Computed values

We ran rev-vdW-DF2//r²SCAN+rVV10 on bis(ethylcyclopentadienyl)ruthenium adsorbed on a full inhibitor layer of butylphosphonic acid (bound by BuPO3H2 + OH* → PC4H10O3* + H2O; 5.4 per nm²) on amorphous Al2O3 with 7.2 OH per nm² (1.11 nm² cell) (remark: not checked against measurements; one patch of a glass that a learned potential made; the reference layer relaxed to a lower form; the slab has a lower form) and found that its molecular ΔE$_{ads}$ (negative for binding) is -0.67 eV. When a single Ru adatom on Mo(110) with Ge in a quarter of its top layer is calculated with RPBE (remark: the same calculation in r2SCAN+rVV10 missed its lab check on metal adatoms; the added element's arrangement is assumed), the E$_{ad}$, free-atom reference (negative for exothermic adsorption) is -5.012 eV. When Ag on In's site in bixbyite In2O3 [Ia-3] (charge 0, on the In site with 6 O at 2.13 to 2.23 Å, atom: In with 6 O at 2.06 to 2.25 Å, 3.9 Å from the defect) is calculated with HSE06 ΔSCF on r²SCAN geometries (remark: such values missed their lab check, which had only other elements), the In 3d XPS chemical shift vs. the equivalent site in the defect-free crystal is -0.19 eV and the ΔE$_{B}$(In 3d) relative to the perfect-crystal In site average is -0.18 eV. We ran LAK on r²SCAN geometries on a Ga atom (bonded to 4 O; 3.77 Å from the defect) at an O vacancy holding one H (charge -1; as H on metal; the missing O was bonded to 1 In, 1 Ga and 1 Zn; nearest metals Ga at 1.8 Å, Zn at 2.1 Å, In at 2.3 Å, Zn at 2.9 Å and Zn at 3.2 Å) in amorphous InGaZnO$_{4}$ with a low mass density of 5.24 g cm⁻³ (remark: such values missed their lab check; a learned potential made the glass; it may ionize in a larger cell; metals trap two of the electrons, and in HSE06 such forms are almost never as stable as charge +1) and found that its quadrupole interaction constant C_Q of the ⁷¹Ga nucleus is 15.2 MHz. When monolayer H-MoTe2 on a polar monolayer of α-In2Se3 (2×2 on √3×√3 cells, rotated by 30°, the polar layer strained to fit, the polar layer's dipole towards H-MoTe2, which lies on its fourfold side) is calculated with r²SCAN+rVV10 (remark: not checked against measurements), the valence band maximum relative to the vacuum above (at K in the supercell's folded zone) is -5.076 eV, the VBM weight on layer 1 from the bottom is 0.00 %, the VBM weight on layer 2 from the bottom is 100 %, the vacuum-aligned CBM (top-surface vacuum, supercell Γ) is -4.156 eV, the proportion of the conduction-band-edge state localised in layer 1 from the bottom is 90 % and the proportion of the conduction-band-edge state localised in layer 2 from the bottom is 10 %. We ran scalar-relativistic ωB97M-V on a pair of neutral Mn and Fe atoms in vacuum (state: lowest found, energy reference: free atoms) (remark: not checked against measurements) and found that its interatomic potential energy U(r) at r = 1.8 Å is 2.442 eV, its interatomic potential energy U(r) at r = 2 Å is 1.105 eV and its interatomic potential energy U(r) at r = 2.2 Å is 0.352 eV. When the reaction TiI4* + SiH3* → TiI3* + SiH3I* on Si-terminated TiSi(210) (axes b < c < a) is calculated with rev-vdW-DF2 (remark: close to its periodic image, so may depend on the cell's size), the length of the breaking Ti-I bond in the transition state is 3.19 angstrom, the r(I···Si) of the newly forming bond in the transition structure is 3.49 angstrom, the ν$_{imag}$ of the transition state (magnitude, slab frozen) is 37 1/cm, the net Bader charge on the adsorbate in the activated complex is -1.09 e and the change in forward activation energy on including zero-point energy is 0.01 eV. We ran r²SCAN+rVV10 on Si$_{2}$Cl$_{6}$/r-TiO$_{2}$(110) (clean) (adsorbed as the whole molecule, 0.87 per square nanometre) (remark: at best metastable, as a reacted form is lower in r2SCAN+rVV10; some Bader basins are ill defined) and found that its net atoms-in-molecules (Bader) charge on the adsorbate is 0.05 e. When an O atom (bonded to 1 In and 3 Zn; 3.80 Å from the defect) at an O vacancy (charge +2; the missing O was bonded to 3 In and 1 Zn; nearest metals In at 2.0 Å, In at 2.2 Å, In at 2.6 Å, Zn at 2.8 Å and Zn at 2.9 Å) in amorphous In-Zn oxide (In:Zn = 1:3) is calculated with r²SCAN (remark: not checked against measurements; a learned potential made the glass; includes a lasting rearrangement of the glass; without the cell's charged background, about 0.2 eV higher per unit of positive charge; with the core hole its sign may differ), the initial-state O 1s core-level shift (CLS) from the mean O binding energy in the defect-free film is 0.28 eV and the initial-state contribution to the O 1s binding energy shift, referenced to the same atom with no defect present is 0.09 eV. We ran transition-state theory on r²SCAN+rVV10 on bis(cyclopentadienyl)ruthenium adsorbed on a full inhibitor layer of bis(dimethylamino)dimethylsilane (bound by SiMe2(NMe2)2 → SiC6H17N2* + ½ H2; 1.9 per nm²) on bare Ru(0001) (1.57 nm² cell, gas at 10 Pa) (remark: not checked against measurements; with estimated vibrations) and found that its common logarithm of the fraction of sites occupied by the intact molecule at equilibrium at 250 °C, disregarding reactions is -5.7. We ran DD-RSH-CAM on substitutional Pb on the B site (Pb$_\text{B}$) in h-boron nitride (remark: spin-orbit coupling matters here, and is left out; a charge may not be stable; this method missed its lab check) and found that its E(−/2−) - E$_{VBM}$ is 6.65 eV and its E$_{CBM}$ - E(−/2−) is 0.08 eV. When the band of the N-H stretch of NH bonded to C and Hf (one mode per cell) at the reacting site after the step OH* + aniline → NHPh* + H2O on OH-covered monoclinic HfO$_{2}$(-111) (2.3 terminal OH nm⁻², 2.3 bridging OH nm⁻²) (1.3 nm² per periodic cell) is calculated with r²SCAN+rVV10 (remark: such values missed their lab check in r2SCAN+rVV10; the product may have lower forms), the vibrational frequency in the harmonic approximation is 3490 1/cm, the anharmonic frequency (Morse estimate) is 3328 1/cm and the harmonic wavenumber after deuteration (H → D) is 2551 1/cm.